Computed values

Calculations on AuCuGaAl in F-43m (on the lattice of NiCuGaAl) with HSE06 yield a density of states N(E) averaged over approximately E_F ± 0.2 eV of 0.242 states/eV per atom and a Fermi velocity averaged over the Fermi surface of 8.160 10⁵ m/s.
With r2SCAN, we obtain for Ir2Pb5 in C2/c a Debye temperature Θ_D from the average sound velocity of 141.8 K.